Computed values

[GGA-PBEsol] polar Pca2₁ Hf₀.₅Zr₀.₅O₂ with cation-site fractions of 9.38% La and 9.38% V, stress-free, one quasi-random Hf13Zr13La3V3O64 cell (remark: not checked against measurements; the polar phase is strongly distorted; uncertain, as one strain is very soft): arithmetic mean of the Voigt and Reuss bulk moduli = 116 GPa, shear modulus (Voigt–Reuss–Hill average) = 50 GPa